Simulation summary

Formula  Space group  System  Theory  Remark  Result
Ba2TiS4  P21/m  interstitial H  r2SCAN+rVV10 with HSE06 band edges  -  zero phonon line (hole capture at charge -1) 1.69 eV; relaxation energy (hole capture at charge -1) 0.74 eV; emission peak if radiative (hole capture at charge -1) 0.94 eV; emission width at 300 K (hole capture at charge -1) 0.48 eV
TbHo<sub>3</sub>S<sub>6</sub> (terbium holmium sulfide)  P2<sub>1</sub>/m  S monovacancy, site 2e at 0.11 0.25 0.96, in the growth that favours it most  r2SCAN with HSE06 band edges  further charges may be stable  formation energy with Fermi level in mid gap -0.03 eV
YBiO<sub>3</sub> (yttrium bismuth oxide)  Pnma  self-localized electron  r2SCAN meta-GGA  -  trapping energy 0.85 eV; level below conduction band 2.56 eV; distortion energy 1.71 eV; hopping barrier 0.56 eV
B-Ta2O5  C2/c  Na on Ta's site, in the growth that favours it most  r2SCAN with HSE06 band edges  -  formation energy with Fermi level at valence band top (charge 0) 6.71 eV; formation energy with Fermi level at valence band top (charge -1) 8.40 eV; formation energy with Fermi level at valence band top (charge -4) 13.57 eV
Bi(HSeO<sub>3</sub>)(SeO<sub>3</sub>)  Cc  Zr substitutional on Bi  r2SCAN+rVV10 with HSE06 band edges  -  transition level above valence band (+1/-1) 2.62 eV; transition level below conduction band (+1/-1) 2.26 eV
Zr5Sn3  P63/mcm  (10-10) surface, ending in Sn over Zr  r2SCAN meta-GGA  -  outer atoms move out from slab middle (Sn) 0.06 Å
M-YTaO<sub>4</sub>  -  F substitutional on O, site 8f at 0.16 0.29 0.66, in the growth that favours it most  r2SCAN with HSE06 band edges  -  formation energy with Fermi level at valence band top (charge +1) -3.49 eV; formation energy with Fermi level at valence band top (charge 0) 0.90 eV; formation energy with Fermi level at valence band top (charge -1) 6.29 eV
InMo<sub>3</sub>Se<sub>3</sub> (indium molybdenum selenide)  P6<sub>3</sub>/m  neutral Se monovacancy, Se-rich  r2SCAN+rVV10  ends as In on Se's site beside a vacancy of In  defect formation energy 3.26 eV
Mg(H2PO4)2·2H2O  P21/c  -  HSE06 hybrid DFT  -  computed layer band gap 7.10 eV
Ni<sub>1−x</sub>Ir<sub>x</sub> (x = 0.746)  Fm-3m  random-alloy phase  r2SCAN meta-GGA  -  mean sizes of spin moments in atomic spheres (Ir) 0.14 μB; mean sizes of spin moments in atomic spheres (Ni) 0.66 μB
T-YNbO<sub>4</sub>(112)  -  outermost layer O, subsurface 2 O, from the bulk band edges  HSE06 hybrid DFT  -  ionization potential 8.45 eV
sinoite (Si<sub>2</sub>N<sub>2</sub>O)  -  C substitutional on N paired with an interstitial H atom  r2SCAN meta-GGA  C_N–H_i(-2) is lower with its parts further apart  transition level above valence band (0/-2) 4.80 eV